Calculated properties

compound, symmetry, case, theory, remark, result
CuS2, "R-3m, #166", "neutral vacancy on the copper sublattice (V_Cu), 24-atom cell", r2SCAN meta-GGA, -, density of states within about 0.4 eV of the Fermi level 0.409 states/eV per atom
Hf3N6Nb2Zr, "P-6m2, #187", "neutral vacancy on the hafnium sublattice (V_Hf) (site 2 of 2), 48-atom cell", HSE06 hybrid DFT, -, density of states within about 0.4 eV of the Fermi level 0.275 states/eV per atom
Ba3Ga2GeSi, "C2/c, #15", -, r2SCAN meta-GGA, -, density of states within about 0.4 eV of the Fermi level 0.387 states/eV per atom
Ni2PdSn, "P4/mmm, #123", "indium incorporated on the tin sublattice (In_Sn), 12.5% In", LDA (VWN), -, density of states within about 0.4 eV of the Fermi level 0.881 states/eV per atom
Si2WZr2, "P4/mbm, #127", -, r2SCAN+rVV10, -, density of states within about 0.4 eV of the Fermi level 0.344 states/eV per atom
ScZrTi2P2, I4mm, "As substituting for P (next to 4 Sc, 4 Ti and 1 Zr), 1 in 10", DFT (PBEsol), -, density of states within about 0.4 eV of the Fermi level 0.718 states/eV per atom
Co2CuGe2, "P2/c, #13", "indium incorporated on the germanium sublattice (In_Ge) (9-fold site), 1 in 12", r2SCAN meta-GGA, -, density of states within about 0.4 eV of the Fermi level 0.472 states/eV per atom; spin polarisation near the Fermi level -5.95 %; net spin moment of the cell 5.269 μB; largest spin moment on one atom 0.843 μB
Ga2Hf6N, "P-3m1, #164", -, rev-vdW-DF2, -, density of states within about 0.4 eV of the Fermi level 0.810 states/eV per atom
AsGeLa2Ni2, "P-6m2, #187", -, HSEsol, -, density of states within about 0.4 eV of the Fermi level 0.405 states/eV per atom
Y4Se3S, Pm-3m, "La substituting for Y (next to 6 Se), 1 in 16", optB88-vdW, "doubtful: the average over energy may be far from the value at the Fermi level itself, and can even change the other way", density of states within about 0.4 eV of the Fermi level 0.510 states/eV per atom
In9Mg2Sr3, "C2/m, #12", -, r2SCAN meta-GGA, -, density of states within about 0.4 eV of the Fermi level 0.368 states/eV per atom
CN2Nb3, "P-6m2, #187", "phosphorus incorporated on the nitrogen sublattice (P_N) (site 2 of 3), 1 in 16", HSE06 hybrid DFT, -, density of states within about 0.4 eV of the Fermi level 0.333 states/eV per atom
Sc8Se3S4, C2/m, -, HSE06 hybrid DFT, -, density of states within about 0.4 eV of the Fermi level 0.382 states/eV per atom
TiS, P63/mmc, "Sn substituting for Ti, 1 in 18", HSEsol, -, density of states within about 0.4 eV of the Fermi level 0.414 states/eV per atom
In3AlN3As, Pm, -, OFR2, -, density of states within about 0.4 eV of the Fermi level 0.146 states/eV per atom
Hf7ZrC4S2O2, Pm, -, OFR2, -, density of states within about 0.4 eV of the Fermi level 0.265 states/eV per atom